{"compound": "AcH₂(111)/TiN(100) interface", "method": "r2SCAN+rVV10", "interface separation energy [J/m^2]": 1.13, "shortest distance across the interface [Å]": 1.91, "work function difference (AcH₂ minus TiN) [eV]": -0.472}